DFT results

Formula & Symmetry & Case & Method & Remark & Result \\
\hline
SbInPAs & R3m & at 4 GPa & LDA+SOC & - & density of electronic states g(E) within roughly 0.2 eV on either side of the Fermi level 0.252 states/eV per atom; mean carrier speed at the Fermi energy 5.374 10⁵ m/s \\
Au$_5$Fe & C2/m & - & DFT-PBEsol & - & density of electronic states g(E) within roughly 0.2 eV on either side of the Fermi level 0.594 states/eV per atom; spin polarisation near the Fermi level -53.02 %; largest local spin magnetic moment μ$_{spin}$ 2.994 Bohr magnetons \\
GaZr$_4$SiC$_2$ & P-6m2 & +2.4% (10-10) biaxial strain, out-of-plane dimension fixed & DFT-r2SCAN & - & density of electronic states g(E) within roughly 0.2 eV on either side of the Fermi level 0.352 states/eV per atom; E$_{strain}$ 19.58 meV/atom; mean in-plane stress σ$_∥$ (positive = tensile) 7.463 GPa \\
LiS$_8$ & Cm & - & DFT-r2SCAN & doubtful: the average over energy may be far from the value at the Fermi level itself, and can even change the other way & density of electronic states g(E) within roughly 0.2 eV on either side of the Fermi level 0.181 states/eV per atom \\
Ag4Ni4Bi & I4/mmm & - & DFT-r2SCAN & - & density of electronic states g(E) within roughly 0.2 eV on either side of the Fermi level 0.638 states/eV per atom; spin polarisation near the Fermi level -41.05 %; largest local spin magnetic moment μ$_{spin}$ 0.637 Bohr magnetons \\
β-MoGe$_2$ & - & ε = +3% along [100], all other strain components zero & TASK & - & density of electronic states g(E) within roughly 0.2 eV on either side of the Fermi level 0.131 states/eV per atom \\
Mn$_3$CrRe$_2$ & R-3m & - & DFT-PBEsol & - & density of electronic states g(E) within roughly 0.2 eV on either side of the Fermi level 0.755 states/eV per atom \\
WTe3 & Cmcm & +1.8% shear strain between [001] and [100] & rVV10 & - & density of electronic states g(E) within roughly 0.2 eV on either side of the Fermi level 0.446 states/eV per atom; E$_{strain}$ 1.345 meV/atom; stress in shear 0.889 GPa \\
IrPt4Al5 & P4/mmm & - & DFT-PBEsol & - & density of electronic states g(E) within roughly 0.2 eV on either side of the Fermi level 0.385 states/eV per atom \\
Cr7Ge & Pm-3 & - & AM05 & - & density of electronic states g(E) within roughly 0.2 eV on either side of the Fermi level 0.919 states/eV per atom \\
V2SiAs2S2 & P-6m2 & - & DFT (LDA) & - & density of electronic states g(E) within roughly 0.2 eV on either side of the Fermi level 0.585 states/eV per atom \\
Zn$_3$Pt$_5$ & Cmmm & ε = +2% along [001], all other strain components zero & DFT-PBEsol & - & density of electronic states g(E) within roughly 0.2 eV on either side of the Fermi level 0.538 states/eV per atom; E$_{strain}$ 4.711 meV/atom; σ$_{uniaxial}$ (tensile > 0) 5.467 GPa \\
NiCoRhV & Pmmm & - & DFT-PBEsol & - & density of electronic states g(E) within roughly 0.2 eV on either side of the Fermi level 0.625 states/eV per atom; mean carrier speed at the Fermi energy 2.856 10⁵ m/s; spin polarisation near the Fermi level -37.74 %; largest local spin magnetic moment μ$_{spin}$ 0.703 Bohr magnetons; magnetocrystalline anisotropy per atom (positive favours an easy axis over an easy plane) 0.007 meV/atom; magnetocrystalline anisotropy energy density (positive for an easy axis) 0.092 MJ/m³ \\
Au$_4$Rh & Immm & - & LDA (VWN) & - & density of electronic states g(E) within roughly 0.2 eV on either side of the Fermi level 0.838 states/eV per atom \\
CuO & C2/m & - & DFT (LDA) & - & density of electronic states g(E) within roughly 0.2 eV on either side of the Fermi level 0.494 states/eV per atom; mean carrier speed at the Fermi energy 2.653 10⁵ m/s \\
Pb$_2$Ag$_2$Sr & P4/nmm & lattice fixed to that of SrAg$_2$Sn$_2$ & HSEsol & doubtful & density of electronic states g(E) within roughly 0.2 eV on either side of the Fermi level 0.432 states/eV per atom \\